DFT results

vertical WTe2/WSi2N4 heterostructure of monolayers by r2SCAN+rVV10 with HSE06 band edges (remark: this method failed a lab check: barrier for holes) => valence band offset E_v(WSi2N4) − E_v(WTe2) -1.024 eV
film of ZnSnAs2 (101) (I-42d) on ScVO4 (100) (I41/amd) by r2SCAN+rVV10 => W_sep 0.44 J m⁻², closest atomic contact across the interface 2.09 Å, interface dipole potential 0.02 eV
interface of In0.625Al0.375As0.875Sb0.125 with InAs0.1875P0.75Sb0.0625, strained to GaSb (001) by HSE06 + SOC => conduction band offset E_c(InAs0.1875P0.75Sb0.0625) − E_c(In0.625Al0.375As0.875Sb0.125) -0.108 eV, valence band offset E_v(In0.625Al0.375As0.875Sb0.125) − E_v(InAs0.1875P0.75Sb0.0625) 0.114 eV, theoretical bandgap of In0.625Al0.375As0.875Sb0.125 0.679 eV, theoretical bandgap of InAs0.1875P0.75Sb0.0625 0.686 eV
TiAl(101) on TiO2-ended BaTiO3(001) (cubic perovskite structure) by r2SCAN+rVV10 (remark: this method failed a lab check: a work of adhesion's change between two substrates) => W_sep 2.18 J m⁻², effective work of adhesion min(W_sep, 2γ_metal) 2.18 J m⁻², contact angle 86 °
SnO2 (100) (P42/mnm)/Bi2Al4O9 (010) (Pbam) junction by r2SCAN+rVV10 with HSE06 band edges => valence band offset E_v(SnO2) − E_v(Bi2Al4O9) -1.21 eV, conduction band offset E_c(SnO2) − E_c(Bi2Al4O9) -2.21 eV
MoTe2 (0001) (P63/mmc)/Li2O (111) (Fm-3m) junction by r2SCAN+rVV10 with HSE06 band edges => valence band offset E_v(MoTe2) − E_v(Li2O) 0.26 eV, conduction band offset E_c(MoTe2) − E_c(Li2O) -5.20 eV
Cmcm Nb2B3(010) on I4/mcm CoSn2(101) by r2SCAN+rVV10 => W_sep 3.06 J m⁻², closest atomic contact across the interface 2.55 Å, work function difference (Nb2B3 minus CoSn2) -0.14 eV
film of LaZn (100) (Pm-3m) on TaN (10-11) (P-62m) by r2SCAN+rVV10 => W_sep 2.75 J m⁻², closest atomic contact across the interface 2.56 Å, work function difference (LaZn minus TaN) 0.14 eV
Bi in place of Ge or Si at the interface of Ge on Si(111), 1.95×10¹⁴ per cm² by HSE => energy with respect to the main interfacial site when replacing Si in the silicon interior 0.00 eV, substitutional impurity energy in the third atomic plane of silicon, referenced to the principal interface site 0.02 eV, total energy with the impurity replacing Si in the first atomic layer of Si minus that with it at the main interface site 0.00 eV, energy with respect to the main interfacial site when replacing Ge in the germanium interior 0.19 eV
Ni3Sn4 deposited on 3C-SiC (110) by r²SCAN => interface energy E_int 2.31 J m⁻²
Ni (111) deposited on B-type pentoxide-type Ta2O5 (110) by r2SCAN+rVV10 => interfacial separation 1.80 Å
GaN channel with an amorphous ScTaO4 dielectric by dielectric-dependent PBE0 (remark: a learned potential made the glass) => theoretical electronic band gap of the insulating layer 5.745 eV
film of CuAl (001) (C2/m) on AlInP2 (100) (P-4m2) [zincblende (110)] by r2SCAN+rVV10 => closest atomic contact across the interface 2.27 Å, interface dipole potential -0.06 eV
Si in place of In at the interface of TiN(001) on InP(001), 0.72×10¹⁴ per cm² by r²SCAN (remark: the Fermi level reaches a band edge; an idealized interface; this method failed its lab check on Si and Ge) => change in electron barrier height upon doping -0.45 eV
monolayer arsenene on Ru(0001) by r2SCAN+rVV10 with HSE06 band edges (remark: this method failed a lab check: a barrier's change between two contacts, against spectra) => electron injection barrier 0.838 eV, hole injection barrier 1.267 eV
film of ZrRh3 (111) (Pm-3m) on Si2N2O (100) (Cmc21) by r2SCAN+rVV10 => closest atomic contact across the interface 2.10 Å
MoS2 (0001) (P63/mmc)/CuSbS2 (001) (Pnma) junction by r2SCAN+rVV10 with HSE06 band edges => valence band offset E_v(MoS2) − E_v(CuSbS2) -0.31 eV, conduction band offset E_c(MoS2) − E_c(CuSbS2) -0.50 eV
film of InVO4 (010) (Cmcm) on MgAl2Se4 (0001) (R-3m) by r2SCAN+rVV10 => W_sep 0.22 J m⁻², closest atomic contact across the interface 2.99 Å, interface dipole potential 0.64 eV
film of Mo3Ga (100) (Pm-3n) on BaHCl (001) (P4/nmm) by r2SCAN+rVV10 => closest atomic contact across the interface 2.61 Å, interface dipole potential 1.22 eV
Pnma Ni2Si(001) on P21/c As2Se3(010) by r2SCAN+rVV10 (remark: this method failed a lab check: work of separation) => W_sep 1.21 J m⁻²
IrNb deposited on amorphous ZrO2 by r²SCAN (remark: a learned potential made the glass) => vacuum WF of the gate electrode with the dielectric removed 3.930 eV, work of separation W_sep without relaxation 3.448 J m⁻²
TaSe3 (10-1) (P21/m) on YInO3 (11-20) (P63cm) by r2SCAN+rVV10 with HSE06 band edges (remark: this method failed a lab check: a barrier's change between two metals on one substrate) => electron injection barrier 2.06 eV, hole injection barrier 1.51 eV
I4/mcm AgAuF4(110) on P31c Si3N4(10-10) by r2SCAN+rVV10 with HSE06 band edges => valence band offset E_v(AgAuF4) − E_v(Si3N4) 0.12 eV, conduction band offset E_c(AgAuF4) − E_c(Si3N4) -3.73 eV
largely disordered Sr3Ta deposited on amorphous HfO2 by r2SCAN with HSE06 band edges (remark: a learned potential made the glass; doubtful) => hole injection barrier 4.625 eV
crystalline AgCu deposited on amorphous HfO2 by r²SCAN (remark: a learned potential made the glass; this method failed its lab check) => effective work function (EWF) 4.134 eV
ZrN deposited on Si (111) by r2SCAN with HSE06 band edges (remark: this method failed its lab check) => electron injection barrier 0.83 eV, hole injection barrier 0.29 eV
Ga on CdSe(10-10) by r2SCAN with HSE06 band edges (remark: this method failed a lab check: a barrier's change between two contacts on one III–V crystal; this method failed a lab check: a barrier's change between two nitrides or other such compounds on Si or Ge) => electron injection barrier -0.18 eV, hole injection barrier 1.59 eV
amorphous Lu0.7Si0.3O1.65 on GaN by dielectric-dependent PBE0 (remark: a learned potential made the glass) => theoretical electronic band gap of the insulating layer 6.590 eV
Ir2Si (100) (Pnma) on SiGe (110) (F-43m) by r2SCAN+rVV10 with HSE06 band edges (remark: this method failed a lab check: a barrier's change between two metals on one substrate) => electron injection barrier 0.89 eV, hole injection barrier 0.12 eV
CdSnAs2 (100) (I-42d)/InGaSb2 (001) (P-4m2) [zincblende (100)] junction, fit 3 by r2SCAN+rVV10 with HSE06 band edges (remark: not checked against measurements) => valence band offset E_v(CdSnAs2) − E_v(InGaSb2) -0.40 eV, conduction band offset E_c(CdSnAs2) − E_c(InGaSb2) -0.32 eV
film of Cs2P3 (001) (Fmmm) on GaN (10-10) (P63mc) by r2SCAN+rVV10 => W_sep 0.29 J m⁻², closest atomic contact across the interface 3.10 Å, interface dipole potential -1.89 eV
WB2 on AlSb(001) by r²SCAN => interface energy E_int 1.32 J m⁻²